DFT results

According to r²SCAN+rVV10, the reaction Ta-O + HF → Ta-F + H-O of one molecule with one Ta-O bond in amorphous Ta2O5 (at one 2.06 Å bond picked for a low transition state, with the attacked Ta bonded to 5 O, and the leaving O to 2 Ta at an angle of 139° to the bond) (remark: barely checked against measurements; a learned potential made the glass; other bonds change too; probably about 0.2 eV too low, to judge by coupled cluster on molecules; the search is unsure in glasses with a metal; includes the molecule's move from another atom, where it may react more easily; next to no barrier is left with zero-point energy; the attacked bond doesn't fully break) has an E_TS − E(lowest state of the molecule beside the bond) of 0.02 eV. At the LAK ΔSCF on r²SCAN geometries level, an O atom (of a hydroxyl; neighbours In at 2.18 Å (which has 5 O), In at 2.30 Å (5 O), In at 2.35 Å (6 O); H at 0.977 Å; 0.98 Å from the defect) at interstitial H (charge +1; as a hydroxyl; nearest metals In at 2.6 Å, In at 2.6 Å, In at 2.7 Å, Ga at 2.8 Å and Ga at 2.8 Å) in amorphous InGaZnO4 of low density (5.53 g/cm³) (remark: a learned potential made the glass; includes a lasting rearrangement of the glass; without the cell's charged background, about 0.2 eV higher per unit of positive charge) shows an E_B(O 1s) − ⟨E_B(O 1s, defect-free film)⟩ of 1.57 eV. According to r²SCAN+rVV10, bis(ethylcyclopentadienyl)ruthenium adsorbed on a full inhibitor layer of 1,3-dimethylimidazol-2-ylidene (bound by IMe → C5H7N2* + ½ H2; 3.8 per nm²), less one molecule per cell, on Ru(0001) (clean surface) (1.57 nm² cell) has an interatomic distance of the closest molecule–inhibitor hydrogen–hydrogen pair of 2.17 Å, a height of the precursor Ru atom above the topmost heavy atom of the undisturbed layer of 2.1 Å and a Bader charge of the adsorbate of -0.04 e. According to RPA@PBEsol//r²SCAN+rVV10, H2S adsorbed on fluorinated α-Al2O3(0001), with 15.3 bridging F per nm² (coverage 0.73 per nm², intact) (remark: not checked against measurements) has an adsorption energy (negative if bound) of -0.10 eV. According to hybrid DFT (HSE06), an As_O center in argutite (GeO₂) has a shortest As–O bond length, q = +5 of 1.78 Å, a distance of the As atom from the lattice site, charge +5 of 1.36 Å, a shortest As–O bond length, q = +3 of 1.82 Å, a distance of the As atom from the lattice site, charge +3 of 1.15 Å, a shortest As–O bond length, q = +1 of 1.92 Å and a distance of the As atom from the lattice site, charge +1 of 0.72 Å. According to DFT (r2SCAN), Sc-doped monoclinic Hf₀.₂₅Zr₀.₇₅O₂ (P21/c) with Sc on 6.25% of cation sites and charge-compensating vacancies on 1.56% of O sites (stress-free, one quasi-random Zr23Hf7Sc2O63 cell) (remark: not checked against measurements) has a minimum pseudocubic lattice parameter of 5.149 Å, a middle pseudocubic lattice parameter of 5.205 Å and a largest of the three pseudocubic cell lengths of 5.319 Å. At the r²SCAN+rVV10 level, the band of the antisymmetric Si-H stretch of SiH2 bonded to two Si (one mode per cell) at the reacting site after the step SiH2(g) → SiH2* (at the two atoms of one dimer (bare Si and bare Si)) on clean Si(001)-2×1 (2.4 nm² cell) (remark: the product may have lower forms) shows a harmonic vibrational wavenumber ν̃ of 2226 cm^-1, an anharmonic wavenumber estimated from a Morse potential of 2147 cm^-1 and a harmonic band position after H → D exchange of 1611 cm^-1. According to optB88-vdW//r²SCAN+rVV10, MoOF4 adsorbed on a full inhibitor layer of (dimethylamino)trimethylsilane (bound by SiMe3(NMe2) + H* → SiC3H9* + C2H7N; 2.8 per nm²), less one molecule per cell, on amorphous SiO2 with 4.1 OH per nm² (1.45 nm² cell) (remark: not checked against measurements; one patch of a glass that a learned potential made; the slab has a lower form) has an energy of molecular adsorption, with negative values meaning bound of -0.82 eV. According to hybrid DFT (HSE06), oxygen interstitial close to the amorphous Al₂O₃/amorphous InGaZn₄O₇ interface (1.4 Å into the amorphous Al2O3 from interface 2, bonded to 2 Al + 1 In at charge +1, bonded to 2 Al + 1 In at charge -2) (remark: one site in one model; the defect moves or rebonds away from this site; its depth differs with its charge) has a spin-only total magnetic moment of the supercell, charge state -1 of 1 Bohr magnetons, a minimum bond length at the O atom (O–Al bond), charge state -1 of 1.776 Å, an IAO charge on the oxygen atom (q = -1) of -0.89 e and a Hirshfeld spin population of the most spin-polarized atom, O, charge state -1 of 0.70 Bohr magnetons. At the DFT (LDA) level, wurtzite ZnO with uncompensated vacancies on 2.08% of the O sites (stress-free, Zn48O47 cell) (remark: not checked against measurements) shows a kt2 (electromechanical coupling) of 7.0 %. At the HSE06 ΔSCF on r²SCAN+rVV10 geometries level, a surface Zn atom (bonded to 4 O; 1.6 Å below the surface's top heavy atom; one of 8 alike) of hydroxylated wurtzite ZnO(10-10), with 3.0 terminal OH, 3.0 bridging OH and 3.0 H2O per nm² (remark: its calibration, in a metal, may not carry over) shows a Zn 2p3/2 core ionization energy (vacuum-level reference, calibrated using one measured peak) of 1026.19 eV. According to B2GP-PLYP-D3(BJ)//ωB97X-D3(BJ), the gas-phase ion-pair formation e⁻ + AlH(SiMe3) → Al(SiMe3)⁺ + H⁻ + e⁻ (remark: not checked against measurements) has a thermochemical threshold E_th(0 K) of 8.21 eV.